Computed values

Compound & Case & Functional & Remark & Result \\
\hline
the reaction ZrF4* + AlH2* → AlH2F* + ZrF3* on Al-terminated D023-ZrAl3(110) & - & r2SCAN+rVV10//rev-vdW-DF2 & this method puts whole depositions too far uphill & ΔE_rxn (species adsorbed separately) 0.50 eV \\
SiO2(101) (α-cristobalite) with a surface hydroxyl density of 4.9 nm⁻² in the form of single silanols & etch step (*CH2)SiF2(CH3) + HF(g) + H2O(g) → *CH3 + H2O(g) + SiF3(CH3)(g) (HF breaking the last Si-C back bond, with H2O as the proton's relay), 1.63 nm² slab cell & transition-state theory on HSE06-D3(BJ)//r2SCAN+rVV10 & r2SCAN+rVV10 missed its lab check on barriers & log10 of the kinetic constant in s⁻¹ for the adsorbed molecule passing over the barrier at 25 °C -22.2; log10 of the kinetic constant in s⁻¹ for the adsorbed molecule passing over the barrier at 250 °C -7.6; log10 of the kinetic constant in s⁻¹ for the adsorbed molecule passing over the barrier at 600 °C 0.2 \\
Si2Cl6/PF3-covered δ-Ni2Si(100) (b < a < c, Ni-terminated, 1.9 PF3/nm²) & slab cell with a surface area of 1.05 nm² & r2SCAN+rVV10//rev-vdW-DF2 & the same calculation in rev-vdW-DF2 missed its lab check on clean surfaces & E_ad (negative = bound) -1.45 eV; weakening of adsorption relative to the clean surface (positive if weaker) -0.11 eV \\
In2O3 with an amorphous structure & O atom (bonded to 3 In at 2.06 to 2.09 Å), non-defective cell, melt-quench realization 6 & LAK on r2SCAN geometries & such values missed their lab check; a learned potential made the glass & ¹⁷O quadrupole coupling C_Q (eQV_zz/h) 5.21 MHz \\
amorphous In-Zn oxide (In:Zn = 1:2) & O atom (bonded to 2 In and 1 Zn at 1.89 to 2.09 Å), defect-free, quenched sample 5 & LAK on r2SCAN geometries & such values missed their lab check; a learned potential made the glass & ¹⁷O quadrupole coupling C_Q (eQV_zz/h) 4.28 MHz \\
adsorbate-free Rh(111) & C atom (in C4CrO4; bonded to O and Cr, and to Rh of the surface; C-O 1.17 Å, C-Cr 2.02 Å, C-surface Rh 2.03 Å) of reacted Cr(CO)6 (split into C4CrO4 (on Rh) and 2 × CO (on Rh)), adsorbate coverage of 1.01 per nm² & r2SCAN on r2SCAN+rVV10 geometries & other products may be lower & C Bader charge (ground state) 0.76 e; Bader charge of C with the core hole (hole charge included) 0.12 e; gain in QTAIM electron population of the adsorbate due to the core hole (exaggerates the charge transfer) 1.07 \\
initially clean m-ZrO2(001) with 5.6 HF/nm² adsorbed (rearranged structure) & reaction HF(g) → HF(surface, split or whole), 1.07 nm² slab cell & RPA@PBEsol//r2SCAN+rVV10 & not checked against measurements; a rebuilt layer, which a real surface needn't reach & coverage-averaged reaction energy, 0 → this coverage -1.92 eV \\
the aqueous cleavage of the Si-O bond of SiF3-OSi(OH)3 (a cluster model of SiO2) by acid hydrolysis with H3O⁺ & 1 further explicit water, etchant at 1 mol/L, associative path & DLPNO-CCSD(T)/CBS//B3LYP-D4 plus ωB97M-V/SMD solvation & this method missed its lab check; a lower path may exist; with so few waters the barrier may be far off & Gibbs free energy of activation ΔG‡ at 25 °C for the greatest climb from the reactants or any previously reached minimum 111.2 kJ/mol; lg(k/s⁻¹) per bond from Eyring theory at 25 °C and c(etchant) = 1 mol/L -6.7 \\